{"formula": "Hf6Ti6AlIn3", "sg": "Fmm2, #42", "xc": "r²SCAN", "theoretical density [g/cm³]": 9.139, "mean nearest-neighbour distance [Å]": 2.906, "lattice parameter along the a axis [Å]": 9.813, "lattice parameter b [Å]": 11.78, "lattice constant c [Å]": 10.87, "average distance d_avg from Al to the 12 nearest atoms [Å]": 2.993}
{"formula": "Ta2OsRu", "sg": "C2", "xc": "r²SCAN", "theoretical density [g/cm³]": 16.91, "mean nearest-neighbour distance [Å]": 2.693, "average distance d_avg from Ru to the 14 nearest atoms [Å]": 2.938, "average distance d_avg from Os to the 14 nearest atoms [Å]": 2.938}
{"formula": "Sc3UCo6Ge2", "sg": "P3m1, #156", "xc": "GGA-PBEsol", "theoretical density [g/cm³]": 8.829, "mean nearest-neighbour distance [Å]": 2.497, "lattice parameter along the a axis [Å]": 5.011, "lattice constant c [Å]": 7.541, "average distance d_avg from U to the 16 nearest atoms [Å]": 2.885, "average distance d_avg from Sc to the 16 nearest atoms [Å]": 2.893}
{"formula": "FeCuSbAsO6", "sg": "R3, #146", "xc": "GGA-PBEsol", "theoretical density [g/cm³]": 5.854, "mean nearest-neighbour distance [Å]": 1.896, "lattice parameter along the a axis [Å]": 5.385, "lattice constant c [Å]": 13.96, "average distance d_avg from As to the 3 nearest atoms [Å]": 1.878, "average distance d_avg from Sb to the 3 nearest atoms [Å]": 2.130}
{"formula": "ZrPtAl", "sg": "P-62m, #189", "xc": "GGA-PBEsol", "theoretical density [g/cm³]": 9.958, "mean nearest-neighbour distance [Å]": 2.666, "lattice parameter along the a axis [Å]": 6.815, "lattice constant c [Å]": 3.897, "average distance d_avg from Al to the 4 nearest atoms [Å]": 2.595}
{"formula": "ordered GaSb0.5As0.5", "sg": "Cmmm, #65", "xc": "HSE", "theoretical density [g/cm³]": 5.120, "mean nearest-neighbour distance [Å]": 2.516, "lattice constant c [Å]": 4.177, "average distance d_avg from Ga to the 4 nearest atoms [Å]": 2.566}
{"formula": "La4PtNiPd2", "sg": "Pmm2", "xc": "r²SCAN", "theoretical density [g/cm³]": 8.537, "mean nearest-neighbour distance [Å]": 2.990, "lattice parameter along the a axis [Å]": 3.960, "lattice parameter b [Å]": 4.572, "lattice constant c [Å]": 10.98, "average distance d_avg from Pd to the 9 nearest atoms [Å]": 3.073}
{"formula": "Ag2Al2SO3", "sg": "C2, #5", "xc": "GGA-PBEsol", "theoretical density [g/cm³]": 5.084, "mean nearest-neighbour distance [Å]": 1.984, "lattice parameter along the a axis [Å]": 9.526, "lattice parameter b [Å]": 4.939, "lattice constant c [Å]": 5.499, "∠(a, c) of the conventional cell [degrees]": 118.0}
{"formula": "SnTe5", "sg": "Cmcm, #63", "xc": "r²SCAN+rVV10", "theoretical density [g/cm³]": 6.131, "mean nearest-neighbour distance [Å]": 3.011, "lattice parameter along the a axis [Å]": 4.238, "lattice parameter b [Å]": 16.30, "lattice constant c [Å]": 11.87, "average distance d_avg from Sn to the 8 nearest atoms [Å]": 3.293}
{"formula": "U2Ir2Tl", "sg": "P4/mbm, #127", "xc": "GGA-PBEsol", "theoretical density [g/cm³]": 17.48, "mean nearest-neighbour distance [Å]": 2.816, "lattice parameter along the a axis [Å]": 7.706, "lattice constant c [Å]": 3.407, "average distance d_avg from Tl to the 14 nearest atoms [Å]": 3.254}
{"formula": "Zr4Pd3PtSnGeSi2", "sg": "Cm, #8", "xc": "HSE", "theoretical density [g/cm³]": 8.034, "mean nearest-neighbour distance [Å]": 2.618, "lattice parameter along the a axis [Å]": 15.07, "lattice parameter b [Å]": 8.690, "lattice constant c [Å]": 8.708, "∠(a, c) of the conventional cell [degrees]": 125.2}
{"formula": "Ir2Co4Ni", "sg": "Imm2, #44", "xc": "r²SCAN", "theoretical density [g/cm³]": 13.32, "mean nearest-neighbour distance [Å]": 2.497, "average distance d_avg from Ni to the 12 nearest atoms [Å]": 2.540}
{"formula": "BaSr2Au3Zn6Ga3", "sg": "Fmm2", "xc": "r²SCAN", "theoretical density [g/cm³]": 7.851, "mean nearest-neighbour distance [Å]": 2.734, "lattice parameter along the a axis [Å]": 6.299, "lattice parameter b [Å]": 19.00, "lattice constant c [Å]": 10.64, "average distance d_avg from Ba to the 18 nearest atoms [Å]": 3.530}
{"formula": "Hf4ON4", "sg": "I4/m", "xc": "r²SCAN", "theoretical density [g/cm³]": 11.85, "mean nearest-neighbour distance [Å]": 2.187, "lattice parameter along the a axis [Å]": 7.053, "lattice constant c [Å]": 4.430, "average distance d_avg from O to the 4 nearest atoms [Å]": 2.252, "average distance d_avg from N to the 4 nearest atoms [Å]": 2.202}
{"formula": "Ti5NbMo4Co2", "sg": "I4/mmm, #139", "xc": "r²SCAN", "theoretical density [g/cm³]": 7.634, "mean nearest-neighbour distance [Å]": 2.677, "lattice parameter along the a axis [Å]": 4.407, "lattice constant c [Å]": 18.68, "average distance d_avg from Ti to the 8 nearest atoms [Å]": 2.692, "average distance d_avg from Nb to the 8 nearest atoms [Å]": 2.731}
{"formula": "MnFe2CuTe4", "sg": "P-42m", "xc": "GGA-PBEsol", "remark": "not the ground state", "theoretical density [g/cm³]": 7.013, "mean nearest-neighbour distance [Å]": 2.508, "lattice parameter along the a axis [Å]": 5.301, "lattice constant c [Å]": 6.241, "average distance d_avg from Cu to the 4 nearest atoms [Å]": 2.518, "average distance d_avg from Fe to the 4 nearest atoms [Å]": 2.490}